Computed values

Calculations on an ordered monolayer of the amine C8H19N (R-NH2 → RNH2*, R = octyl) on bare Cu2O(111) with optB88-vdW on rev-vdW-DF2 geometries (remark: not checked against measurements; a non-stoichiometric surface may be more stable; a small difference, which magnifies errors; at one density or more, not every molecule is bonded to the surface; at one density or more, includes a rearrangement of the surface) yield a grafting energy per additional molecule between grafting densities of 3.23 and 4.84 nm⁻² (negative = favourable) of -1.5 eV. Calculations on Sc dopant on the Al sublattice at the (21-30)-plane 180° domain wall in wurtzite AlN (IDB* wall with kinks 2½ cells apart that move as it steps, under +4% biaxial strain transverse to the polar axis, one defect of charge 0 per 83 Å² of wall) with r2SCAN on r2SCAN+rVV10 geometries (remark: not checked against measurements) yield a domain-wall step barrier through the defect, easier direction of 0.523 eV, an activation energy for the domain wall to step through the defect (harder direction) of 0.529 eV, an overall activation energy for the domain wall to cross the defect, easier direction of 0.828 eV, an overall migration barrier of the domain wall past the defect in the harder direction of 0.875 eV and a barrier to domain-wall motion in the defect-free reference, same wall area of 0.678 eV. Calculations on the aqueous cleavage of the Si-O bond of Si(OH)2F-OH by H3PO4 (3 further explicit waters, etchant at 1 mol/L, associative path) with PBE0-D3(BJ)/SMD//B3LYP-D4 (remark: this method missed its lab check) yield a maximum Gibbs energy rise from the reactants or any minimum to a later transition state at 25 °C of 42.4 kJ/mol and a lg(k/s⁻¹) per bond from Eyring theory at 25 °C and c(etchant) = 1 mol/L of 5.4. With transition-state theory on r2SCAN+rVV10, we obtain for the reaction O-H* + HfCpCl3 → O-HfCl3* + CpH (HfCpCl3 = trichloro(cyclopentadienyl)hafnium) at a full inhibitor layer of acetic acid (bound by AcOH + OH* → C2H3O2* + H2O; 3.4 per nm²), less one molecule per cell, on a-SiO₂ with an OH site density of 4.1 sites/nm² (1.45 nm² supercell, gas pressure 10 Pa) (remark: not checked against measurements; one patch of a glass that a learned potential made; the slab has a lower form; with estimated vibrations) a log₁₀ of the net reaction rate per surface site (s⁻¹) at 150 °C, side reactions ignored of -7.3, a log₁₀ of the net reaction rate per surface site (s⁻¹) at 250 °C, side reactions ignored of -6.4 and a log₁₀ of the net reaction rate per surface site (s⁻¹) at 350 °C, side reactions ignored of -5.7. With LAK on r2SCAN geometries, we obtain for a Ga atom (bonded to 6 O at 1.85 to 2.31 Å) in amorphous In-Ga mixed oxide with a molar In-to-Ga ratio of 1:5 (melt-quench model no. 2, without defects) (remark: such values missed their lab check; a learned potential made the glass) a ⁷¹Ga quadrupole coupling constant (C_Q) of 27.5 MHz. With harmonic transition-state theory on optB88-vdW//rev-vdW-DF2, we obtain for MoO(HCl)NCl₂* → MoONCl₂* + HCl* on the Mo/N-terminated β-Mo₂N(001) surface (remark: the same calculation in rev-vdW-DF2 missed its lab check on barriers; the surface itself rearranges; only an estimate, as no saddle converged) a log10 of the rate constant of the forward reaction in s⁻¹ at 200 °C of -16.9, a log10 of the rate constant of the forward reaction in s⁻¹ at 300 °C of -11.6, a log10 of the rate constant of the forward reaction in s⁻¹ at 400 °C of -7.9 and a log10 k_b (s⁻¹ per site, unit coverages) at 300 °C of -14.3. With r²SCAN, we obtain for a Si dangling bond (backed by two O and one Si) near the interface of SiO2 on Si(001) (model 2) (0.9 Å into the amorphous SiO2 from interface 1, total charge 0, reaction: Si-H + H2O → Si-OH + H2) (remark: one path at one site in one model; the products have a lower arrangement; only H's modes are counted; not checked against measurements) a forward-barrier shift from zero-point motion with hydrogen of -0.153 eV, a zero-point energy contribution to the forward reaction barrier for deuterium of -0.108 eV, a ΔE_ZPE,rev (H) of -0.045 eV, a zero-point shift of the backward barrier, ²H of -0.032 eV, a zero-point energy of the products minus that of the reactants, with hydrogen of -0.108 eV and a difference in zero-point energy between products and reactants, with deuterium of -0.076 eV. Calculations on an O atom (bonded to 4 Zn; 3.02 Å from the defect) at interstitial H (charge -1; as a hydroxyl; nearest metals Zn at 2.4 Å, Zn at 2.4 Å, Zn at 2.6 Å, Zn at 2.6 Å and Zn at 2.7 Å) in amorphous Ga-Zn mixed oxide with a molar Ga-to-Zn ratio of 1:5 with LAK on r2SCAN geometries (remark: such values missed their lab check; a learned potential made the glass; metals trap two of the electrons, and in HSE06 such forms are almost never as stable as charge +1; includes a lasting rearrangement of the glass; the sign means little, as η is near 1) yield a C_Q(¹⁷O) of -1.00 MHz.